Computed values

Calculations on Ga2InAlO6 [P-3m1] with DFT-PBE yield a lowest optical phonon at the zone centre (negative if imaginary) of 94.32 cm⁻¹.
With DFT-PBE, we obtain for Ni2BaGeAs [C2/m] (+2% axial strain in the [010] direction) a density of states within about 0.2 eV of the Fermi level of 0.647 states/eV per atom.
Calculations on WO3 [P-421m] (+0.5% uniaxial strain along [110]) with DFT-PBEsol yield a lowest optical phonon at the zone centre (negative if imaginary) of 15.97 cm⁻¹.
Calculations on Ta2LaCs2O8 [P4/mmm] with DFT-r2SCAN (remark: doubtful: it includes the strain energy of another functional's geometry) yield a formation energy of -2.80 eV/atom.